Computed values

SrLaMgRuO6 [Pc]; r²SCAN; mass density: 6.07 g/cm³; decomposition energy (negative if stable): -21 meV atom⁻¹; E$_{coh}$: 5.77 eV atom⁻¹
ScFe$_8$In$_4$ [I4/mmm]; r²SCAN; mass density: 7.68 g/cm³; decomposition energy (negative if stable): 167 meV atom⁻¹; E$_{coh}$: 3.88 eV atom⁻¹; Fermi-level density of states: 0.51 per eV per atom
orthorhombic barium disilicide; r²SCAN; mass density: 3.63 g/cm³; decomposition energy (negative if stable): -30 meV atom⁻¹; E$_{coh}$: 4.25 eV atom⁻¹ [measured: density 3.54 g/cm³ (orthorhombic BaSi2 type)]
HgCdSeS [R3m]; r²SCAN; mass density: 6.42 g/cm³; decomposition energy (negative if stable): 28 meV atom⁻¹; E$_{coh}$: 2.26 eV atom⁻¹
InSnF$_3$ [Cm]; r²SCAN+rVV10; mass density: 5.01 g/cm³; decomposition energy (negative if stable): 97 meV atom⁻¹; E$_{coh}$: 3.93 eV atom⁻¹
Pd$_5$Au$_7$ [C2/m]; r²SCAN; mass density: 16.11 g/cm³; decomposition energy (negative if stable): 31 meV atom⁻¹; E$_{coh}$: 3.78 eV atom⁻¹; Fermi-level density of states: 0.36 per eV per atom
SrDy$_2$O$_4$ [Pnma]; r²SCAN; mass density: 7.75 g/cm³; decomposition energy (negative if stable): -10 meV atom⁻¹
Ca$_2$NiTeO$_6$ [P2$_1$/c]; r²SCAN+U; mass density: 5.18 g/cm³; decomposition energy (negative if stable): -15 meV atom⁻¹